Simulation summary

We ran r2SCAN+D3(BJ) on Ca<sub>2</sub>Bi<sub>2</sub>AlBO<sub>8</sub> in Cm (remark: doubtful: it includes the strain energy of another functional's geometry) and found that its ΔH<sub>mix</sub> relative to CaBiBO<sub>4</sub> (C2/m) and CaBiAlO<sub>4</sub> (C2/m) is 15.17 meV atom⁻¹.